r2SCAN gives cubic CaSiO3 perovskite (space group Pm-3m) a strength per volume of all the infrared lines between 770 and 1250 cm⁻¹ of 0.00 km/mol per Å³.